Simulation summary

Rb5RhSeO2 (P4/mmm), neutral Se vacancy, 36-atom supercell, referenced to the pure elements
functional: BLYP
remark: doubtful: it includes the strain energy of another functional's geometry
E_f: 5.48 eV

WMo3S3Te5 (Pm), neutral S vacancy (site 2 of 3), 24-atom cell, from the pure elements
functional: HSE06
remark: doubtful: it includes the strain energy of another functional's geometry
E_f: 3.45 eV